Calculations on bcc Mo (100) deposited on tetragonal Pd4S (001) with r²SCAN+rVV10 yield an ideal work of separation (W_sep) of 4.88 J/m², a minimum interfacial distance of 2.60 Å and a work function difference (Mo minus Pd4S) of -0.863 eV.

With r²SCAN+rVV10, we obtain for bcc W (110) deposited on hexagonal BaAgSb (11-20), coincidence cell 2 (remark: this method failed a lab check: work of separation) an ideal work of separation (W_sep) of 2.14 J/m².

With r²SCAN+rVV10, we obtain for hexagonal LaGa2 (0001) deposited on rhombohedral SrSn2As2 (0001) an ideal work of separation (W_sep) of 1.63 J/m², a minimum interfacial distance of 3.34 Å and a work function difference (LaGa2 minus SrSn2As2) of -0.384 eV.

With r²SCAN+rVV10, we obtain for cubic KMgF3 (100) deposited on cubic Si (100), coincidence cell 2 an ideal work of separation (W_sep) of 0.342 J/m², a minimum interfacial distance of 1.74 Å and an interface dipole barrier of -0.616 eV.

With r²SCAN+rVV10, we obtain for R-3m Bi3Se4(0001) on Im-3m W(111), fit 4 an ideal work of separation (W_sep) of 2.78 J/m², a minimum interfacial distance of 2.51 Å and a work function difference (Bi3Se4 minus W) of 0.725 eV.

With r²SCAN+rVV10, we obtain for cubic PbSe (110) deposited on fluorite CaF2 (110) an ideal work of separation (W_sep) of 0.350 J/m², a minimum interfacial distance of 2.40 Å and an interface dipole barrier of 1.01 eV.

With r²SCAN+rVV10, we obtain for fcc Au (100) deposited on orthorhombic Na2PtO2 (011), coincidence cell 4 (remark: this method failed a lab check: work of separation) an ideal work of separation (W_sep) of 0.840 J/m².

With r²SCAN+rVV10, we obtain for WC-type ZrTe (10-11) deposited on cubic CoSi2 (110), coincidence cell 3 an ideal work of separation (W_sep) of 2.82 J/m², a minimum interfacial distance of 2.60 Å and a work function difference (ZrTe minus CoSi2) of -1.71 eV.

With r²SCAN+rVV10, we obtain for rhombohedral Zr3O (0001) deposited on tetragonal YSi2 (001), coincidence cell 3 an ideal work of separation (W_sep) of 3.82 J/m², a minimum interfacial distance of 2.58 Å and a work function difference (Zr3O minus YSi2) of -0.123 eV.

Calculations on rutile IrO2 (110) deposited on α-V3S (110) with r²SCAN+rVV10 yield an ideal work of separation (W_sep) of 3.84 J/m², a minimum interfacial distance of 1.94 Å and a work function difference (IrO2 minus V3S) of 2.46 eV.

With r²SCAN+rVV10, we obtain for cubic ZnSe (110) deposited on trigonal BaZnO2 (01-12) an ideal work of separation (W_sep) of 1.17 J/m², a minimum interfacial distance of 1.93 Å and an interface dipole barrier of 1.06 eV.

Calculations on tetragonal Bi2O2Se (101) deposited on tetragonal MgF2 (110) with r²SCAN+rVV10 yield an ideal work of separation (W_sep) of 0.404 J/m², a minimum interfacial distance of 2.06 Å and an interface dipole barrier of -1.46 eV.

Calculations on rhombohedral Sb2Te3 (0001) deposited on orthorhombic SiS2 (100) with r²SCAN+rVV10 yield an ideal work of separation (W_sep) of 0.141 J/m², a minimum interfacial distance of 3.76 Å and an interface dipole barrier of 0.0641 eV.

Calculations on P63/mmc Hf(0001) on R-3m Bi(01-12) with r²SCAN+rVV10 yield an ideal work of separation (W_sep) of 2.50 J/m², a minimum interfacial distance of 3.03 Å and a work function difference (Hf minus Bi) of 0.578 eV.

With r²SCAN+rVV10, we obtain for cubic GaSb (110) deposited on cubic Li2Se (110), coincidence cell 2 an ideal work of separation (W_sep) of 0.348 J/m², a minimum interfacial distance of 2.59 Å and an interface dipole barrier of 1.18 eV.

With r²SCAN+rVV10, we obtain for P21/m Ta2Se3(10-1) on Pca21 HfO2(100) (remark: this method failed a lab check: work of separation) an ideal work of separation (W_sep) of 0.414 J/m².